When a (10-1)-oriented surface of NbSe3 [P2_1/m] is calculated with r²SCAN+rVV10, the work function φ is 4.96 eV.

When a (111)-oriented surface of RuGa2 [Fm-3m] is calculated with r²SCAN+rVV10, the work function φ is 4.69 eV.

When a (11-20)-oriented surface of Ti8Sb [R-3] is calculated with r2SCAN, the work function φ is 3.69 eV.

When a (151)-oriented surface of Y2InSn3 [Cmmm] is calculated with r2SCAN, the work function φ is 3.67 eV.

When the (112) surface of GdNi2Sn2 [P4/nmm] is calculated with r2SCAN, the work function φ is 4.10 eV.

When a (20-1)-oriented surface of La3Pt4Ga7 [C2/m] is calculated with r²SCAN+rVV10, the work function φ is 3.89 eV.

We ran r2SCAN on a (10-1)-oriented surface of Ti3ON [C2/m] and found that its work function φ is 3.14 eV.

We ran r²SCAN+rVV10 on the (10-12) surface of La5Ge3N [P63/mcm] and found that its work function φ is 2.36 eV.

When a (110)-oriented surface of Pt3Ge2 [Cmcm] is calculated with r2SCAN, the work function φ is 4.80 eV.

We ran r2SCAN on the (021) surface of YMg10Ag2 [Fmmm] and found that its work function φ is 3.67 eV.

We ran r2SCAN on a (10-10)-oriented surface of LaMg2Cu9 [P6_3/mmc] and found that its work function φ is 3.62 eV.

We ran r2SCAN on a (111)-oriented surface of LaNbN2 [Pnma] and found that its work function φ is 2.93 eV.

When a (010)-oriented surface of La2InSb [Cmcm] is calculated with r2SCAN, the work function φ is 3.57 eV.

When a (023)-oriented surface of Zr4AlN2 [Cmcm] is calculated with r²SCAN+rVV10, the work function φ is 3.49 eV.

When the (112) surface of TmPd6Bi [P4/mmm] is calculated with r2SCAN, the work function φ is 4.32 eV.

When a (10-14)-oriented surface of Pd3Ag4 [R-3m] is calculated with r2SCAN, the work function φ is 4.64 eV.

When a (201)-oriented surface of NbIrMoS7 [C2/m] is calculated with r²SCAN+D4, the work function φ is 5.48 eV.

We ran r2SCAN on a (111)-oriented surface of Pt3Sn2 [Cmcm] and found that its work function φ is 4.79 eV.

We ran r2SCAN on a (103)-oriented surface of ZrTa2Al4 [I4/mmm] and found that its work function φ is 3.96 eV.

We ran r²SCAN+rVV10 on a (10-2)-oriented surface of La2IrGa [P2_1/m] and found that its work function φ is 2.92 eV.

We ran r²SCAN+rVV10 on a (010)-oriented surface of Hf3Bi2Sb [Cmcm] and found that its work function φ is 4.37 eV.

When a (112)-oriented surface of Ti2Mo3Si3 [I4/m] is calculated with r2SCAN, the work function φ is 3.85 eV.

When a (101)-oriented surface of Ti2Ta3B6 [Cmmm] is calculated with r2SCAN, the work function φ is 4.26 eV.

When a (10-10)-oriented surface of ZrTi3 [P6_3/mmc] is calculated with PBEsol, the work function φ is 3.81 eV.